| compound | space group | case | method | remark | result |
|---|---|---|---|---|---|
| third transition state in the aqueous cleavage of the Si-Ge bond of Si(SiH3)2(OH)-GeH3 (a cluster model of SiGe) by F⁻ | - | 3 further explicit waters, etchant at 1 mol/L, associative path; at this point: H transfer | ωB97M-V/SMD//B3LYP-D4 | - | IAO atomic charge at the Si centre 1.10 e; IAO partial charge of the leaving germanium atom -0.13 e |
| thermal ALD of Ir on Ir(111) using IrH(PF3)4 and H2O | - | doses: 10 Pa for 2 s then 100 Pa for 10 s, with 5 s purges | a mean-field microkinetic model on rev-vdW-DF2 (worse than guessing on published processes) | this model missed its lab check; no growth of Ir, with solid IrO2 favoured; that may be false, as this functional puts deposition too far uphill; not yet steady | net Ir gain per ALD cycle at a substrate temperature of 200 °C 0.010 atoms/nm² |
| Si | - | Mg substitutional (MgSi), charge -1, spin 1/2, about C3v symmetry, nucleus: Si with 4 Si at 2.35 to 2.36 Å, 3.65 Å from the atom with the most spin, mean of 3 alike | DD-PBE0 on HSE06 geometries | the isotropic part lacks core polarization | ²⁹Si a_iso -18.6 MHz; b(²⁹Si) (A∥ = a + 2b) -4.74 MHz |
| gas-phase dissociation TiCl(NMe2) → TiCl + NMe2 | - | - | B2GP-PLYP-D3(BJ)//ωB97X-D3(BJ) | not checked against measurements | energy required to break the bond at T = 0 K 3.63 eV |
| cubic CoSi2 | Fm-3m, no. 225 | free-standing (111) slab, 2.97 nm thick,, [10-1] transport at 300 K, 29-atomic-layer slab with two Si-terminated surfaces, each cleaved 1.53 Å above the underlying Si layer | PBEsol on rescaled r²SCAN geometries | not checked against measurements | ballistic conductance per unit width 28.7 G₀/nm; ballistic conductance per unit cross-sectional area 0.749 ×10¹⁵ S/m²; ballistic conductance per unit area relative to bulk 0.931; conductivity relative to bulk at the same constant relaxation time 0.743 |
| cubic InP | F-43m, no. 216 | Si substituting for In at an intrinsic stacking fault (ISF) on (111), defect charge of +1 | r²SCAN (VASP) | not checked against measurements; uncertain by about 0.005 eV from the potential step across the fault | dopant segregation energy at the site closest to the fault plane, taken from the side of the polar fault with the lower dopant energy, negative values meaning segregation is favored 0.033 eV; minimum segregation energy over sites near the planar fault, for the side of the polar fault on which the defect has the lower energy, negative if bound to the fault -0.007 eV |
| substitutional Ta atom in the top layer of Cu(100) | - | - | rev-vdW-DF2 | this method missed its lab check on pure metals | formation energy of substitutional Ta on the Cu site (referenced to the elemental solids) 2.03 eV; segregation energy relative to the equivalent site 5.4 Å below the surface (negative if this site is favored) 0.95 eV |
| Ga2O3 (amorphous) | - | H atom (neighbours Ga at 1.71 Å (which has 4 O), Ga at 1.82 Å (4 O); nearest O at 2.64 and 2.65 Å) at an O vacancy holding two H (charge +2; as one H on metal and a hydroxyl; the missing O was bonded to 3 Ga; nearest metals Ga at 1.8 Å, Ga at 1.9 Å, Ga at 2.4 Å, Ga at 3.1 Å and Ga at 3.5 Å) | r²SCAN | such values missed their lab check, which had only other elements; a learned potential made the glass | C_Q(²H) 0.060 MHz; quadrupolar asymmetry 0.38 |
| a-Si3N4 with mixed NH2/NH termination (restructured, HF uptake of 5.2 molecules nm⁻²) | - | in-plane supercell area: 1.16 nm2 | HSE06//r²SCAN+rVV10 | a rebuilt layer, which a real surface needn't reach; one patch of a glass that a learned potential made | highest occupied state of the slab's upper half relative to the vacuum level -6.31 eV; conduction band edge of the slab's upper half on the absolute (vacuum) scale -0.88 eV |
| gaseous RhBr(CO)2 | - | name: bromodicarbonylrhodium | ωB97M-V//ωB97X-D3(BJ) | not checked against measurements | vertical ionization energy 9.37 eV; adiabatic ionisation potential (AIP) 9.04 eV; vertical EA 1.76 eV; AEA 2.25 eV; negative-ion vertical detachment energy 2.78 eV |
| Br_Ru defect 2.3 Å below the Ru(10-11) surface | - | - | r²SCAN+rVV10 on rescaled rev-vdW-DF2 geometries | the same calculation in rev-vdW-DF2 missed its lab check on pure metals; metastable, as the impurity lies over 1 eV lower away from the site | substitution energy of Br for Ru (Br referenced to gas-phase HBr minus ½ H2, Ru to solid Ru) 4.75 eV; segregation energy relative to the equivalent site 4.4 Å below the surface (negative if this site is favored) 0.21 eV |
| a-Si:H with 10 at.% H (H12Si108 model) | - | reaction Si-H + H2O → Si-OH + H2 of one molecule with one Si-H bond, at the bond site of the lowest-energy saddle point identified | PBE0-D3(BJ) on r²SCAN+rVV10 geometries | barely checked against measurements; a learned potential made the glass; probably about 0.2 eV too low, to judge by coupled cluster on molecules | reaction barrier measured from the molecule's most stable state beside the bond 1.69 eV |
| model 2 of an amorphous SiO2 film on amorphous InGaZnO4 | - | In atom (bonded to 5 O at 2.08 to 2.33 Å; 3.6 Å into the amorphous InGaZnO4 from the interface) in a stack | HSE06 ΔSCF | atoms' shifts narrowly missed their lab check; one small model of the interface | In 3d XPS peak shift towards higher binding energy from the average position inside the amorphous InGaZnO4 0.25 eV |
| gas-phase reaction ScCl3(NH2Me) → ScCl3 + MeNH2 | - | - | a collision-limit estimate on CCSD(T)//PBE0-D3(BJ) | not checked against measurements | log₁₀ of the upper-bound high-pressure-limit rate coefficient in s⁻¹ at 200 °C -1.8; log₁₀ of the upper-bound high-pressure-limit rate coefficient in s⁻¹ at 300 °C 1.6; log₁₀ of the upper-bound high-pressure-limit rate coefficient in s⁻¹ at 400 °C 4.0 |
| an O vacancy near the interface of amorphous Al2O3 on amorphous InGaZn4O7 | - | 0.1 Å into the amorphous Al2O3 from interface 1 | HSE06 | one site in one model; shallow levels aren't counted; a nearby site is lower; a lower state of another sort isn't counted; a lower structure may be missing | lowest-formation-energy charge state across the whole amorphous InGaZn4O7 band gap 2 e |
| rutile MgF2 | P4_2/mnm, no. 136 | Fe on the Mg site (FeMg) | r²SCAN with HSE06 band edges | less sure for a partly filled d or f shell; a charge may not be stable; an unsure finite-size correction; the carriers may be the host's own; the host's gap may be too narrow; this method missed its lab check | double donor level (+1/+2) above Ev 0.00 eV; double donor level (+1/+2) below Ec 9.46 eV |
| surface-bound CH3C(CH)CH2 on silicon-terminated Mo3Si(110) | - | - | r²SCAN+rVV10//rev-vdW-DF2 | the same calculation in rev-vdW-DF2 missed its lab check | E_f (vs. CH4(g), H2(g)) 3.47 eV |
| gaseous ZnMe2 | - | name: dimethylzinc | binary-encounter-Bethe (BEB) theory on Hartree-Fock orbitals with an ωB97M-V threshold | not checked against measurements | σ_ion (total, electron impact, 70 eV) 9.05 Å²; σ_ion (total, electron impact, 100 eV) 8.87 Å²; σ_ion (total, electron impact, 200 eV) 7.26 Å²; σ_ion (total, electron impact, 500 eV) 4.52 Å²; σ_ion (total, electron impact, 1000 eV) 2.85 Å² |
| SiGe (F-43m) with Bi on 1.56% of the Ge sites (3.7×10²⁰ cm⁻³) | - | ordered alloy, periodic array of neutral dopants, at the undoped r2SCAN lattice, no spin-orbit coupling | LAK on r²SCAN geometries | the same calculation in HSE06 missed its lab check | calculated dopant-induced band-gap change ΔEg between host-derived band edges -0.036 eV |
| otherwise H-saturated Si(001)(2×1) containing SB steps without rebonding | - | reaction CH3* + H* → CH4(g) (recombinative desorption) at two neighbouring atoms of a step's edge (Si-CH3 and Ge-H), 4.73 nm² simulation cell | r²SCAN+rVV10 | - | ZPVE correction to the activation barrier -0.11 eV |
| CNC(CH3)(O)NC* dissociation to CNC(CH3)NC* + O* at the (111) surface of nickel | - | - | optB88-vdW//rev-vdW-DF2 | the same calculation in rev-vdW-DF2 missed its lab check | barrier height from the adsorbed reactant to the transition state 0.19 eV |
| tellurium-doped P6₃mc GaN with 1.39% substitution on the nitrogen sublattice (6.1×10²⁰ dopant atoms/cm³) | - | neutral dopants on a regular lattice, r2SCAN cell of the dopant-free crystal, SOC off | LAK on r²SCAN geometries | the same calculation in HSE06 missed its lab check | calculated energy gap change of the dopant-free host with an equal number of excess electrons in a homogeneous neutralizing background -0.010 eV; optical gap widening in a charged cell of the undoped host with as many extra electrons and a uniform positive background 1.041 eV; electron effective mass from the plasma frequency (undoped host in jellium, same n) 0.373 m_0; unscreened plasma energy Ep of the undoped host with an equal conduction-electron density on a uniform positive background 1.50 eV |
| 4H-SiC | P63mc | interstitial Fe, 4H polytype, charge -1, spin 1/2, about C1 symmetry, nucleus: C with 4 Si at 1.80 to 2.03 Å and 1 Fe at 1.98 Å, 1.98 Å from the atom with the most spin | r²SCAN on HSE06 geometries | - | spin density integrated over the atom's Voronoi cell 0.059 electrons |
| gas-phase ion-pair formation e⁻ + SiMeF → SiF⁺ + CH3⁻ + e⁻ | - | - | r²SCAN-D4//ωB97X-D3(BJ) | not checked against measurements | 0 K thermochemical limit for the reaction 10.69 eV |